PBEsol (partly with r2SCAN force constants) + T-matrix and Boltzmann transport gives As on B's site in zinc-blende BP (space group F-43m) (neutral) (remark: the same calculation in r2SCAN missed its lab check; rough, as its electronic state depends on the k-points) a defect concentration giving ΔκL/κL,0 = −10% at room temperature of 1.3e+18 cm^-3 and a defect concentration giving ΔκL/κL,0 = −50% at room temperature of 2.6e+19 cm^-3.

HSE06 predicts that an O vacancy near the interface of HfO2 on Si(001) (2.7 Å into the amorphous HfO2 from interface 1, the upper (001) face of Si against HfO2, at a site bonded to 3 Hf, Fermi level at the VBM of Si, against O2 molecules) (remark: one site in one model; a nearby site is lower; a lower state of another sort isn't counted; not converged with the cell's size; a lower structure may be missing; not checked against measurements) has a defect formation energy E_f for q = +2 of 3.40 eV.

transition-state theory on optB88-vdW//r2SCAN+rVV10 (no better than guessing on published processes) predicts that the initial uptake of bis(ethylcyclopentadienyl)ruthenium after the inhibitor benzenethiol (100 Pa; a layer with a one-molecule gap in each cell wherever it stays) on bare Cu(111) against SiOCH (modelled by methylated amorphous SiO2 with 2.8 Si-CH3 and 1.4 OH per nm²) (precursor gas at 10 Pa) (remark: r2SCAN+rVV10 missed its lab check on sticking probabilities; first steps on ideal surfaces, not a film's selectivity; one patch of a glass that a learned potential made; the slab may have a lower form; this approach missed its lab check on selectivity; uptake on Cu(111) may be too high; uptake on SiOCH may be too high) has a log10 of the relative uptake rate on Cu(111) versus SiOCH at 250 °C of -9.7.

r²SCAN predicts that a Ga atom (bonded to 6 O; to 5 O without the defect; 3.93 Å from the defect) at interstitial H (charge -1; as H on metal; nearest metals Zn at 1.7 Å, Zn at 1.7 Å, In at 3.0 Å, In at 3.2 Å and Ga at 3.3 Å) in amorphous In-Ga-Zn oxide (In:Ga:Zn = 3:1:2) (remark: such values missed their lab check; a learned potential made the glass; the structure isn't a minimum in HSE06; usually not the lowest form at this charge; includes a lasting rearrangement of the glass) has a ⁷¹Ga C_Q of 10.6 MHz and a η (EFG) of 0.16.

rev-vdW-DF2 gives the reaction cyclo[C(CH2CH3)CH2CH2CH2CH2]* → cyclo[C(CH2CH3)CH2CH2CH2CH]* + H* on Ir(211) a length of the breaking C-H bond in the transition state of 1.35 Å, an imaginary frequency of the transition state (magnitude, rigid slab) of 285 1/cm, a net QTAIM charge on the adsorbate in the transition state of 0.10 e and a ZPVE correction to the forward barrier height of -0.10 eV.

PBEsol gives zinc- and hafnium-codoped wurtzite AlN, with 16.7% and 16.7% of cation sites occupied, respectively ((0001) film, +3% biaxial strain, one Al32Zn8Hf8N48 SQS, single-domain) (remark: not checked against measurements) a stiffness coefficient C11 of 273 GPa, a stiffness coefficient C12 of 116 GPa, a stiffness coefficient C13 of 117 GPa, a stiffness coefficient C33 of 178 GPa and a stiffness coefficient C44 of 102 GPa.

r2SCAN+rVV10 gives the reaction P (adatom) + Ge (top layer) → P (top layer) + Ge (adatom) (an adatom's exchange into the top layer) on clean germanium (001) surface with a 2×1 reconstruction (2.56 nm² slab cell) a ZPVE correction to the activation barrier of -0.01 eV and a ΔE_ZPE of the reaction of 0.00 eV.

r²SCAN predicts that an O atom (bonded to 3 In and 1 Zn; 3.03 Å from the defect) at an O vacancy holding one H (charge -1; as H on metal; the missing O was bonded to 2 In and 2 Ga; nearest metals In at 2.0 Å, In at 2.3 Å, Ga at 2.3 Å, Ga at 2.3 Å and In at 2.9 Å) in a-InGaZnO (In:Ga:Zn = 3:2:1) (remark: not checked against measurements; a learned potential made the glass; it may ionize in a larger cell; metals trap two of the electrons, and in HSE06 such forms are almost never as stable as charge +1; without the cell's charged background, about 0.2 eV higher per unit of positive charge; with the core hole its sign may differ) has an initial-state ΔBE(O 1s) vs. the O mean in the defect-free film of 0.23 eV and an O 1s binding energy shift in the initial-state approximation, relative to the same atom without the defect of 0.09 eV.